According to harmonic transition-state theory on RPBE//rev-vdW-DF2, the reaction Al(N(CH3)2)3* → Al(N(CH3)2)2* + N(CH3)2* on Al-terminated θ-CuAl2(001) precovered with 2.2 Me-amd per nm² (1.83 nm² cell, Me-amd: N,N'-dimethylacetamidinate) (remark: the layer has a lower arrangement that the search missed; the layer rearranges into a higher form than its reference, and a lower one may exist; any barrier to entering the layer is left out; may be too fast, as any rise to the separated fragments isn't counted) has a base-10 logarithm of the reaction probability per incident gas molecule at 300 °C, if not blocked by the layer of -28.5.
According to rev-vdW-DF2//r2SCAN+rVV10, the reaction O-BBr2* + H2O → O-BBr(OH)* + HBr (co-reactant's ligand exchange; following O-H* + BBr3 → O-BBr2* + HBr; the grafted B is bonded to one O of the surface) on (101)-oriented alpha-cristobalite SiO₂ with a silanol number of 4.9 OH/nm2 (all single silanols) (A_cell = 1.63 nm²) (remark: not checked against measurements) has an energy of adsorption of the unreacted species (exothermic taken as negative) of -1.06 eV, a ΔE from infinitely separated reactants to infinitely separated products of -0.56 eV, a reaction energy ΔE at the best site sampled, with reactants and products at infinite separation of -0.69 eV, a relative energy of the adsorbed product state before desorption (separated reactants = 0) of -0.94 eV and an energy change on desorption of the product molecule (adsorbed → gas) of 0.38 eV.
At the optB88-vdW//rev-vdW-DF2 level, the elementary step Ni(CH₂CHCH₂)₂(ads) → Ni(CH₂CHCH₂)(CH₂CCH₂)(ads) + H(ads) on CH₃-precovered (6.7 nm⁻²) δ-Ni₂Si(100) with Ni termination, indexed in the b < a < c setting (slab cell with a surface area of 1.05 nm²) (remark: the same calculation in rev-vdW-DF2 missed its lab check on clean surfaces' barriers; the layer rearranges into a higher form than its reference, and a lower one may exist; it binds differently on the clean surface) shows a ΔΔE_TS (covered − clean, each vs. gas phase) of 2.39 eV.
According to HSE06 ΔSCF on r2SCAN geometries, a Zn atom (neighbours O at 1.97, 2.01 and 2.03 Å; H at 1.67 Å; nearest metal Zn at 2.67 Å; 1.67 Å from the defect) at an O vacancy holding one H (charge +1; as H on metal; the missing O was bonded to 4 Zn; nearest metals Zn at 1.9 Å, Zn at 2.0 Å, Zn at 2.2 Å, Zn at 2.3 Å and Zn at 2.7 Å) in a-In-Zn-O (cation ratio In:Zn = 1:5) (remark: not checked against measurements; a learned potential made the glass; without the cell's charged background, about 0.2 eV higher per unit of positive charge) has an EB(Zn 2p) − ⟨EB(Zn 2p, defect-free film)⟩ of 0.36 eV.
According to r²SCAN, a periodically ordered alloy containing 1 Ir_Ti per 8 Ti lattice sites in TiN (titanium mononitride) [No. 225] (neutral Ti7IrN8 cell of symmetry Fm-3m, in tension along [100], other stresses relaxed) has a ΔV/V0 at 12.5% tensile strain of 6.3 %, a ΔV/V0 at 15% tensile strain of 8.1 %, a ΔV/V0 at 17.5% tensile strain of 9.9 %, a ΔV/V0 at 20% tensile strain of 11.7 %, a ΔV/V0 at 22.5% tensile strain of 13.4 % and a ΔV/V0 at 25% tensile strain of 15.2 %.
According to rev-vdW-DF2//r2SCAN+rVV10, ClF3 adsorbed on hydroxylated β-Ga2O3(010), with 5.8 terminal OH and 5.8 bridging OH per nm² (coverage 0.73 per nm², reacted: split into F2Cl (on O) and F (on Ga), 1 Cl-F bond opened) (remark: not checked against measurements; other products may be lower) has a reactive chemisorption energy, gas-phase reference (negative = exothermic) of -2.17 eV.
At the PBEsol on rescaled r2SCAN geometries level, an excess carbon atom in a-WN (mean of the supercells, without zero-point correction) (remark: not checked against measurements; a lower path may have been missed; a cell of the glass isn't fully settled; the settled glass's own saddles weren't calculated, which makes the barrier unsure; an unconverged hop may be higher; for H in metallic glasses such barriers are mostly above the measured ones; a learned potential made the glass) shows an activation energy for carbon permeation per atom, relative to diamond of 3.35 eV.
At the PBEsol on HSE06 geometries level, aluminum substituting for indium neighboring nitrogen substituting for oxygen in bixbyite indium(III) oxide [No. 206] (charge +2, spin 1/2, on the In site with 6 O at a mean 2.19 Å, about C1 symmetry, nucleus: In with 6 O at 2.13 to 2.36 Å, 3.34 Å from the atom with the most spin) shows an e²Qq/h of ¹¹⁵In of 190 MHz and a net spin within the atom's Voronoi cell of 0.013 electrons.